Computed values

[r²SCAN] monoclinic HfO2 (P21/c), Nb on Hf's site next to Sr on Hf's site, charge -1: average Bader charge of 2 O atoms 3.2 Å from the defect center = -1.34 e, Q_O (Bader, single atom at r = 3.4 Å from the defect centre) = -1.32 e, Q_O (Bader, single atom at r = 3.6 Å from the defect centre) = -1.34 e, Q_Hf (Bader, single atom at r = 3.7 Å from the defect centre) = 2.62 e, Q_O (Bader, single atom at r = 3.8 Å from the defect centre) = -1.33 e, Q_O (Bader, single atom at r = 4.0 Å from the defect centre) = -1.35 e
[r2SCAN on r2SCAN+rVV10 geometries] α-cristobalite SiO2(101) with 4.9 single silanols per nm², O atom (in CrHO3; bonded to H and Cr; accepting an H bond from O, donating an H bond to O) of the adsorbed product of the step O-CrO2Cl* + H2O → O-CrO2(OH)* + HCl (earlier: CrO2Cl2 binds at O-H and loses Cl as HCl), coverage 0.61 per nm² (remark: the product may have lower forms): Bader atomic charge q(O) in the electronic ground state = -1.11 e